Simulation summary

## Sn2Pb2S3Se (Pmmm)
DFT-PBEsol results
remark: doubtful: the cell and its end members may not have kept one structure
E<sub>mix</sub> (ref. Pb<sub>4</sub>S<sub>3</sub>Se and Sn<sub>4</sub>S<sub>3</sub>Se, both Pmmm): 11.00 meV per atom